Calculated properties

Mg2La3In [C2/m], Hg substituting for In, 1 in 4
functional: r²SCAN+SOC
substitutional energy: 0.1 eV

D019 Ti3In [P63/mmc], Pt substituting for In, 1 in 6
functional: DFT (r2SCAN)
substitutional energy: -0.7 eV

Mg3CdTe4 [P-4m2], Sb substituting for Te (next to 2 Cd and 2 Mg), 1 in 16
functional: DFT (PBEsol)
remark: doubtful
substitutional energy: 1.9 eV

wurtz-stannite Ag2CdGeS4, Br atom occupying a S lattice site (Br_S) (site 2 of 3), 1 of 16 replaced
functional: DFT-LDA
remark: doubtful: it includes the strain energy of another functional's geometry
substitutional energy: 0.6 eV

ZnWO4 [P2/c], Si substituting for Zn, 1 in 4
functional: WC
remark: doubtful: it includes the strain energy of another functional's geometry
substitutional energy: 0.3 eV

tetragonal TaMo3 [P4/mmm], Pb atom occupying a Mo lattice site (Pb_Mo) (site 1 of 4), 1 of 24 replaced
functional: r²SCAN+SOC
remark: doubtful: it includes the strain energy of another functional's geometry
substitutional energy: 2.8 eV

monoclinic ordered BeHg0.5Zn1.5Te3 [Cm], Cl atom occupying a Te lattice site (Cl_Te) (site 6 of 6), 1 of 18 replaced
functional: DFT (PBEsol)
remark: doubtful
substitutional energy: 0.7 eV

trigonal Au2Cu4Sn3Bi3 [P3m1], Zn atom occupying an Au lattice site (Zn_Au) (next to 6 Bi and 2 Cu), 1 of 6 replaced
functional: DFT (PBEsol)
remark: doubtful
substitutional energy: 0.3 eV

Cd5ZnS4Se2 [P1], Br substituting for S (site 1 of 4), 1 in 8
functional: N12
substitutional energy: 1.0 eV

Cr5B2P [Fmmm], Mo substituting for Cr (9-fold site), 1 in 20
functional: DFT (PBEsol)
substitutional energy: 0.3 eV

anti-Th3P4-type Gd4Sb3, Zr atom occupying a Gd lattice site (Zr_Gd), 1 of 16 replaced
functional: DFT (PBEsol)
substitutional energy: 1.0 eV

orthorhombic Zr3Fe [Cmcm], Mn atom occupying a Fe lattice site (Mn_Fe), 1 of 6 replaced
functional: DFT (r2SCAN)
substitutional energy: 0.3 eV

β-BiNbO4, Zn atom occupying a Bi lattice site (Zn_Bi) (6-fold site), 1 of 4 replaced
functional: DFT (r2SCAN)
substitutional energy: 1.4 eV

monoclinic Sc2Hf3NbN6 [C2/m], C atom occupying a N lattice site (C_N) (site 1 of 2), 1 of 18 replaced
functional: hybrid DFT (HSE06)
substitutional energy: 1.4 eV

InSb-IV [Cmcm], Sn substituting for Sb (6-fold site), 1 in 12
functional: mBEEF
remark: doubtful: it includes the strain energy of another functional's geometry
substitutional energy: 0.3 eV

hexagonal AuAg5 [P-62m], Zn atom occupying an Ag lattice site (Zn_Ag) (next to 9 Ag and 3 Au), 1 of 30 replaced
functional: hybrid DFT (HSE06)
remark: doubtful
substitutional energy: -0.1 eV

cubic ZnSe, Te atom occupying a Se lattice site (Te_Se), 1 of 16 replaced
functional: DFT-LDA
remark: doubtful: it includes the strain energy of another functional's geometry
substitutional energy: 0.7 eV

triclinic HfSn3S4Se4 [P1], Te atom occupying a S lattice site (Te_S) (site 1 of 3), 1 of 12 replaced
functional: PET-MAD-S 1.6 (machine-learned potential)
remark: doubtful: it includes the strain energy of another functional's geometry
substitutional energy: 0.9 eV

trigonal MoP [P3m1], La atom occupying a Mo lattice site (La_Mo), 1 of 18 replaced
functional: DFT (PBEsol)
remark: doubtful
substitutional energy: 2.7 eV

orthorhombic ordered InP0.125As0.375Sb0.5 [Pmm2], Mg atom occupying an In lattice site (Mg_In) (site 8 of 8), 1 of 16 replaced
functional: DFT (PBEsol)
remark: doubtful
substitutional energy: 0.0 eV

tetragonal CuCr2Te4 [I41/amd], Bi atom occupying a Cu lattice site (Bi_Cu), 1 of 4 replaced
functional: SevenNet-0 (machine-learned potential)
substitutional energy: 1.1 eV

cubic MgAgCuIn [F-43m], Ga atom occupying an In lattice site (Ga_In), 1 of 8 replaced
functional: hybrid DFT (HSE06)
remark: doubtful: it includes the strain energy of another functional's geometry
substitutional energy: 0.0 eV

Ruddlesden-Popper Ba2SnO4, Pb atom occupying a Sn lattice site (Pb_Sn), 1 of 5 replaced
functional: DFT (PBEsol)
substitutional energy: 2.7 eV

AgAlSe2 [P42/m], Si substituting for Al, 1 in 8
functional: r²SCAN+rVV10
substitutional energy: 2.9 eV